DFT results

GaScO3 (P63/mmc, no. 194)
functional: r2SCAN, of the electrons alone, at long wavelengths
refraction index: 2.030
birefringence magnitude: 0.049

Pb2MgTeO6 (R-3)
functional: r2SCAN, of the electrons alone, at long wavelengths
refraction index: 2.251
birefringence magnitude: 0.009